DFT results

transition-state theory on ωB97M-V//r2SCAN+rVV10 predicts that the reaction O-H* + MoO2Cl2 → O-MoO2Cl* + HCl at a full inhibitor layer of benzotriazole (bound by benzotriazole + OH* → C6H4N3* + H2O; 2.1 per nm²) on a-SiO2 (4.1 OH/nm²) (lateral cell area 1.45 nm², under 10 Pa of gas) (remark: not checked against measurements; one patch of a glass that a learned potential made; the slab has a lower form; with estimated vibrations) has an Arrhenius E_a of the reaction from the adsorbed state at 400 °C of 1.38 eV, a common logarithm of the forward reaction rate coefficient (per second, from the adsorbed state) at 400 °C of 2.9, a log10(k_rev/s⁻¹) at 400 °C of 8.8, an E_a,des of the gaseous product at 400 °C (Arrhenius) of 0.41 eV, a decadic logarithm of the rate constant for release of the gaseous product from the surface in s⁻¹ at 400 °C of 12.0 and a log10 of the reaction probability per impingement at T = 400 °C of -6.6.